DFT results

- W2Se3Te (space group P3m1): rev-vdW-DF2 hole conductivity effective mass (directional harmonic mean) 1.054 m_0